First-principles data

Calculations on Ga3Al3N3As2P (P31m) (-1.2% biaxial strain in the (0001) plane) with DFT-PBEsol yield a lattice parameter a of 6.064 Å, a lattice parameter c of 5.960 Å, a theoretical density of 4.487 g/cm3, a mean nearest-neighbour distance of 2.044 Å, a d_min(As–first shell) of 2.338 Å and a distance from As to its farthest first-shell neighbor of 2.426 Å.